Simulation summary

Within PET-OMAD-S (machine-learned potential), MgNi2AgGe2 [Pmn21] (+3.38% shear strain between [100] and [010]) is found to have an energy relative to the unstrained cell of 0.481 meV/atom and a shear stress of 0.319 GPa. MgZn5O6 [P3m1] was studied in PBEsol, where its elastic constant C33 equals 202.1 GPa, its elastic constant C44 equals 37.80 GPa, its Poisson's ratio (Hill average) equals 0.366, its longitudinal speed of sound in a polycrystal equals 6.102 km/s, its transverse speed of sound in a polycrystal equals 2.807 km/s and its elastic Debye temperature equals 413.6 K. tetragonal MnIrGa2 [P4/mmm] (uniaxial strain ε = -0.5% along [100]) was studied in PET-OMat-S (machine-learned potential), where its energy relative to the unstrained cell equals 0.170 meV/atom and its uniaxial stress, positive in tension equals -0.818 GPa. Within LDA, triclinic In2Ga2N3Sb [P1] is found to have a formation energy of -0.10 eV per atom. Within PBE, trigonal MgHgZnTe3 [P3m1] ((0001)-plane biaxial strain: -3%) is found to have a strain normal to the (0001) plane of 2.159 %. monoclinic LiSbBr4 [P2/m] (under an applied pressure of 1 GPa) was studied in PET-OMAD-S (machine-learned potential), where its volume equals 27.6 Å³ per atom. Within LDA, rhombohedral MgScGaO4 [R3m] is found to have a hole mass (harmonic mean over directions) of 1.400 m_e. Within LDA, A15 Nb3Ge (remark: doubtful: the average over energy may be far from the value at the Fermi level itself, and can even change the other way) is found to have a density of states within about 0.2 eV of the Fermi level of 1.433 states/eV per atom.